First-principles data

Compound; Space group; System; Functional; Remark; Result
TiV5Mn4; P4/mmm; -; GGA-PBEsol; -; "single-crystal elastic constant C33 392.4 GPa; single-crystal elastic constant C44 88.28 GPa; isotropic Poisson ratio (VRH) 0.298; polycrystalline P-wave velocity 7.194 km s⁻¹; aggregate shear-wave velocity V_S 3.861 km s⁻¹; θ_D from the mean sound velocity 560.5 K"
Au2AgZn4; R-3m; -; r2SCAN+SOC; -; E_form -0.18 eV atom⁻¹
tetragonal Sc3RhGa2; P4/mmm, #123; -; HSE06; doubtful: it includes the strain energy of another functional's geometry; E_form -0.85 eV atom⁻¹
D022 tantalum trialuminide; -; Ti on the Al site (site 1 of 2), with 6.67% titanium; HSE12s; -; electronic DOS in a window of about ±0.4 eV centered on the Fermi energy 0.197 states/eV per atom
orthorhombic NbVO4; Cmcm, #63; -; r²SCAN; doubtful; average distance d_avg from Nb to the 4 nearest atoms 1.860 angstrom
orthorhombic Ir2Pt; Cmcm, #63; Ni on the Pt site, substituted fraction x = 1/12; r2SCAN+rVV10; doubtful: it includes the strain energy of another functional's geometry; substitutional energy -0.08 eV
Zr3NbPd2; -; (110)-oriented film, ~10 Å thick ({110} of the parent cubic lattice); WC; -; electronic DOS in a window of about ±0.2 eV centered on the Fermi energy 1.343 states/eV per atom
monoclinic Ag4Al5; C2/m, #12; Mg on the Ag site (next to 5 Ag and 7 Al), substituted fraction x = 1/12; GGA-PBEsol; -; electronic DOS in a window of about ±0.4 eV centered on the Fermi energy 0.328 states/eV per atom
rhombohedral RbBrF2; R-3m, #166; -; LDA; doubtful: it includes the strain energy of another functional's geometry; E_form -1.99 eV atom⁻¹
tetragonal Sc5GeTe4; I4/m, #87; -; r²SCAN; -; electronic DOS in a window of about ±0.2 eV centered on the Fermi energy 0.607 states/eV per atom
orthorhombic Ti3Mo2Pt; Cmmm, #65; -; r²SCAN; -; electronic DOS in a window of about ±0.4 eV centered on the Fermi energy 0.795 states/eV per atom
Pt2Al; -; (100)-oriented film, thickness: approx. 11 Å; r²SCAN; -; electronic DOS in a window of about ±0.2 eV centered on the Fermi energy 0.372 states/eV per atom
rhombohedral DyTlSe2; R-3m, #166; -; GGA-PBEsol; -; "mean carrier speed at the Fermi energy 0.553 10⁵ m/s; spin polarisation of the electronic states near the Fermi level -95.63 %; highest spin magnetic moment among all atomic sites 4.772 Bohr magnetons"
tetragonal W3GeSi5; I4mm, #107; (110) surface, 4.6 Å thick; r2SCAN+SOC; -; work function 4.44 eV
Mg4ZnGa; -; (110)-oriented film, thickness: approx. 12 Å; HSE12; doubtful; electronic DOS in a window of about ±0.2 eV centered on the Fermi energy 0.344 states/eV per atom
Y2ScAu2; P4/mbm; -; PET-OMAD-S (machine-learned potential); -; "single-crystal elastic constant C44 31.85 GPa; isotropic Poisson ratio (VRH) 0.413"